Computed values

At the LAK on r²SCAN geometries level, an O atom (bonded to 2 In and 2 Zn; 3.64 Å from the defect) at interstitial H (charge -1; as H on metal; nearest metals In at 1.9 Å, In at 2.0 Å, Zn at 2.5 Å, Zn at 2.8 Å and In at 3.0 Å) in non-crystalline In-Zn oxide of metal composition In:Zn = 2:1 (remark: such values missed their lab check; a learned potential made the glass; usually not the lowest form at this charge) shows a nuclear quadrupole coupling constant C_Q of ¹⁷O of -1.78 MHz.
At the HSE06 on r²SCAN+rVV10 geometries level, an antiparallel bilayer of CdI2-type ZnBr2 on ZrS2 in AbC BaC stacking (sites lettered from the bottom, anions in capitals, strained to a common lattice) (remark: not checked against measurements) shows a VBM at Γ relative to the vacuum level above of -7.100 eV, a layer-resolved VBM weight (layer 1, numbered bottom to top) of 100 %, a layer-resolved VBM weight (layer 2, numbered bottom to top) of 0.00 %, a conduction band edge at M with respect to the vacuum level above the slab of -5.023 eV, a CBM weight on layer 1 from the bottom of 100 % and a CBM weight on layer 2 from the bottom of 0.00 %.
According to LAK on r²SCAN geometries, a Ga atom (bonded to 4 O; 3.87 Å from the defect) at an O vacancy (charge +2; the missing O was bonded to 4 In; nearest metals In at 2.3 Å, In at 2.3 Å, In at 2.5 Å, In at 2.7 Å and Ga at 3.8 Å) in non-crystalline In-Ga oxide of metal composition In:Ga = 2:1 (remark: such values missed their lab check; a learned potential made the glass) has a gallium-71 quadrupolar coupling C_Q of -19.6 MHz.
At the r²SCAN level, vacancy-mediated Co diffusion on the Ta sublattice in θ-tantalum(III) nitride (path: the lowest for long-range travel within one plane) (remark: a rival form or path lies close; not checked against measurements) shows an activation volume for migration (positive when the barrier increases with pressure) of 3.8 Å³, a strain derivative of the migration barrier for biaxial strain in the (001) plane (tensile positive) of -186 meV/%, a minimum strain derivative of the migration barrier over orientations, uniaxial stress along [100] (tensile strain positive) of -118 meV/% and a (∂E_m/∂ε)_max over orientations, uniaxial stress along [100], tension positive of 37 meV/%.
According to RPBE on rescaled r²SCAN geometries, Br trapped at a vacancy of N in TiAlN2 (I41/amd) (Br next to 3 Al and 3 Ti and 10 N, including the vacancy's formation, Br taken from Br2 gas, removed N referred to the pure element) (remark: not checked against measurements) has a solution energy without ZPE correction of 7.14 eV and a zero-point-corrected dissolution energy (zero-point term from r²SCAN) of 7.18 eV.
At the LAK on r²SCAN geometries level, a Zn atom (bonded to 5 O; 2.94 Å from the defect) at an O vacancy (charge 0; the missing O was bonded to 2 In and 2 Ga; nearest metals Ga at 1.6 Å, In at 1.8 Å, In at 2.5 Å, Ga at 2.8 Å and Zn at 2.9 Å) in amorphous InGaZnO_x (In/Ga/Zn molar ratio 2/3/1) (remark: such values missed their lab check; a learned potential made the glass) shows a ⁶⁷Zn C_Q of -7.9 MHz.
According to HSE06, Co at the La position in hexagonal lanthanum sesquioxide (P-3m1) (charge -2, spin 1, about C1 symmetry, nucleus: La with 7 O at 2.37 to 2.71 Å and 1 Co at 3.10 Å, 3.1 Å from the atom with the most spin) has a net spin within the atom's Voronoi cell of -0.013 electrons, a p-orbital spin population in the atom's PAW sphere of -0.001 electrons, a d-orbital spin population in the atom's PAW sphere of -0.005 electrons and a f component of the site's PAW-sphere spin magnetisation of -0.002 electrons.
At the HSE06 level, Nb at the Cd position in ordered Mg0.75Cd0.25Te (P-43m) (alloy with an ordered atomic arrangement) (remark: spin-orbit coupling matters here, and is left out; less sure for a partly filled d or f shell; the host's gap may be too narrow) shows an E(0/+) - E_VBM of 1.85 eV and an E_CBM - E(0/+) of 0.90 eV.
At the r²SCAN level, W substituting for Al at the coincidence interface of NiAl(110) with Ru(0001) (most stable site, one solute atom per 0.93 nm², matched at 8:15 surface cells, rotated by 30°, Ru strained by -0.2% and -2.2%) (remark: an idealized interface, with no sites tried inside the Ru) shows a solute-to-nearest-Ru distance for the W solute of 2.38 Å, a solute-to-nearest-Ni distance for the W solute of 2.46 Å, a solute-to-nearest-Al distance for the W solute of 2.81 Å, a net Bader charge of the W solute of 0.62 e and a site volume of the W solute from Voronoi tessellation of 12.8 Å³.
At the r²SCAN level, a Zn atom (bonded to 4 O; 3.61 Å from the defect) at an O vacancy holding one H (charge +1; as H on metal; the missing O was bonded to 1 Ga and 3 Zn; nearest metals Zn at 1.6 Å, Ga at 2.3 Å, Zn at 2.5 Å, Ga at 3.0 Å and Zn at 3.2 Å) in amorphous InGaZnO_x (In/Ga/Zn molar ratio 1/3/6) (remark: not checked against measurements; a learned potential made the glass; without the cell's charged background, about 0.2 eV higher per unit of positive charge; with the core hole its sign may differ) shows a Zn 1s binding energy shift without final-state effects, relative to the Zn average in the defect-free film of 0.13 eV and a Zn 1s binding energy shift in the initial-state approximation, relative to the same atom without the defect of -0.21 eV.
According to RPBE, diffusion of Cl through the fcc Ir lattice (remark: the same calculation in r2SCAN missed its lab check) has an E(substitutional Cl) − E(most stable Cl state there) of 0.10 eV and a substitutional chlorine–iridium vacancy pair energy relative to the most stable chlorine state there of 0.00 eV.
At the r²SCAN ΔSCF on r²SCAN+rVV10 geometries level, a C atom (bonded to 3 H and C) of intact adsorbed Si(nPr)(OMe)3 on pristine Ru(0001) (adsorbed at an areal density of 0.63/nm²) (remark: not checked against measurements) shows a core-level C 1s binding-energy shift (relative to C bonded to 3 H and C in gaseous Si(nPr)(OMe)3, after adding the adsorbate-free surface's work function) of -0.86 eV, an initial-state part of the C 1s shift (relative to C bonded to 3 H and C in gaseous Si(nPr)(OMe)3, after adding the adsorbate-free surface's work function) of 1.09 eV and a final-state (screening) part of the C 1s shift (relative to C bonded to 3 H and C in gaseous Si(nPr)(OMe)3, after adding the adsorbate-free surface's work function) of -1.95 eV.